- Sr$_{2}$Pb$_{2}$Cu$_{3}$CmO$_{8}$ (space group P2/m): DFT (r2SCAN) size of the spin moment μ$_{S}$ per curium atom with spin-orbit interaction included 6.29 Bohr magnetons
- Ta$_{2}$FeCo intermetallic (space group Amm2): DFT (r2SCAN) magnitude of m$_{s}$(Fe) with SOC 0.58 Bohr magnetons, magnitude of m$_{s}$(Co) with SOC 0.66 Bohr magnetons, total spin moment (SOC included) 0.11 μB per formula unit
- rubidium lithium rhenium chloride RbLiReCl$_{6}$ (space group P-31c): r²SCAN+rVV10 magnitude of m$_{s}$(Re) with SOC 1.79 Bohr magnetons
- ZrTa$_{2}$Co$_{9}$ intermetallic (space group R-3m): DFT (r2SCAN) magnitude of m$_{s}$(Zr) with SOC 0.38 Bohr magnetons, magnitude of m$_{s}$(Co) with SOC 1.66 Bohr magnetons, total spin moment (SOC included) 13.13 μB per formula unit
- potassium protactinium uranium telluride K$_{2}$PaUTe$_{4}$ (space group P2/m): r²SCAN+rVV10 magnitude of m$_{s}$(Pa) with SOC 1.34 Bohr magnetons, magnitude of m$_{s}$(U) with SOC 2.64 Bohr magnetons
- VSnSb (space group Fddd): DFT (r2SCAN) magnitude of m$_{s}$(V) with SOC 1.01 Bohr magnetons
- Ba2AmIrO6 (space group Fm-3m): DFT (r2SCAN) magnitude of m$_{s}$(Am) with SOC 4.60 Bohr magnetons, magnitude of m$_{s}$(Ir) with SOC 0.51 Bohr magnetons, total spin moment (SOC included) 3.98 μB per formula unit
- MnPd$_{3}$Pt$_{4}$ intermetallic (space group I4/mmm): DFT (r2SCAN) magnitude of m$_{s}$(Mn) with SOC 4.08 Bohr magnetons, magnitude of m$_{s}$(Pt) with SOC 0.24 Bohr magnetons, total spin moment (SOC included) 5.82 μB per formula unit